{"formula": "Hf2Mn4Ga3C3", "sg": "C2/c", "xc": "r2SCAN", "states at the Fermi level per eV per atom of its element (Hf 5d)": 0.47, "states at the Fermi level per eV per atom of its element (Mn 3d)": 0.61, "states at the Fermi level per eV per atom of its element (Ga 4s)": 0.021, "states at the Fermi level per eV per atom of its element (Ga 4p)": 0.15, "states at the Fermi level per eV per atom of its element (C 2p)": 0.10}
{"formula": "LaCe3Ac4N8", "sg": "R-3m", "xc": "r2SCAN", "states at the Fermi level per eV per atom of its element (N 2p)": 0.033}
{"formula": "YbAs", "sg": "Fm-3m", "xc": "r2SCAN", "states at the Fermi level per eV per atom of its element (Yb 5d)": 0.27, "states at the Fermi level per eV per atom of its element (Yb 4f)": 3.56, "states at the Fermi level per eV per atom of its element (As 4s)": 0.011, "states at the Fermi level per eV per atom of its element (As 4p)": 0.66}
{"formula": "La2PdPt3Ge4", "sg": "P-4m2", "xc": "r2SCAN", "states at the Fermi level per eV per atom of its element (La 5d)": 0.68, "states at the Fermi level per eV per atom of its element (La 4f)": 0.097, "states at the Fermi level per eV per atom of its element (Pd 4d)": 0.36, "states at the Fermi level per eV per atom of its element (Pt 5d)": 0.33, "states at the Fermi level per eV per atom of its element (Ge 4s)": 0.065, "states at the Fermi level per eV per atom of its element (Ge 4p)": 0.40}
{"formula": "Fe5GeB2", "sg": "I4/mcm", "xc": "r2SCAN", "states at the Fermi level per eV per atom of its element (Fe 3d)": 0.61, "states at the Fermi level per eV per atom of its element (Ge 4s)": 0.028, "states at the Fermi level per eV per atom of its element (Ge 4p)": 0.15, "states at the Fermi level per eV per atom of its element (B 2p)": 0.16}
{"formula": "Ni2Pt3Cu4", "sg": "C2/m", "xc": "r2SCAN", "states at the Fermi level per eV per atom of its element (Ni 3d)": 1.12, "states at the Fermi level per eV per atom of its element (Pt 5d)": 0.50, "states at the Fermi level per eV per atom of its element (Cu 3d)": 0.18}
{"formula": "La4Zn2S", "sg": "C2/m", "xc": "r2SCAN", "states at the Fermi level per eV per atom of its element (La 5d)": 1.00, "states at the Fermi level per eV per atom of its element (La 4f)": 0.096, "states at the Fermi level per eV per atom of its element (Zn 3d)": 0.011, "states at the Fermi level per eV per atom of its element (S 3p)": 0.044}
{"formula": "La12Co5Ge", "sg": "Immm", "xc": "r2SCAN", "states at the Fermi level per eV per atom of its element (La 5d)": 0.61, "states at the Fermi level per eV per atom of its element (La 4f)": 0.064, "states at the Fermi level per eV per atom of its element (Co 3d)": 0.34, "states at the Fermi level per eV per atom of its element (Ge 4s)": 0.014, "states at the Fermi level per eV per atom of its element (Ge 4p)": 0.27}
{"formula": "Y2PdCuAl4", "sg": "Amm2", "xc": "r2SCAN", "states at the Fermi level per eV per atom of its element (Y 4d)": 0.49, "states at the Fermi level per eV per atom of its element (Pd 4d)": 0.088, "states at the Fermi level per eV per atom of its element (Cu 3d)": 0.060, "states at the Fermi level per eV per atom of its element (Al 3p)": 0.18}
{"formula": "TlIn2PaSe4", "sg": "P2/m", "xc": "r2SCAN+rVV10", "states at the Fermi level per eV per atom of its element (Tl 6s)": 0.042, "states at the Fermi level per eV per atom of its element (Tl 6p)": 0.14, "states at the Fermi level per eV per atom of its element (In 5s)": 0.43, "states at the Fermi level per eV per atom of its element (In 5p)": 0.018, "states at the Fermi level per eV per atom of its element (Pa 6d)": 0.47, "states at the Fermi level per eV per atom of its element (Pa 5f)": 0.84}
{"formula": "SrIn", "sg": "Fdd2", "xc": "r2SCAN", "states at the Fermi level per eV per atom of its element (Sr 4d)": 0.15, "states at the Fermi level per eV per atom of its element (In 5s)": 0.016, "states at the Fermi level per eV per atom of its element (In 5p)": 0.13}
{"formula": "ThOs2", "sg": "Fd-3m", "xc": "r2SCAN", "states at the Fermi level per eV per atom of its element (Th 6d)": 0.51, "states at the Fermi level per eV per atom of its element (Th 5f)": 0.15, "states at the Fermi level per eV per atom of its element (Os 5d)": 0.72}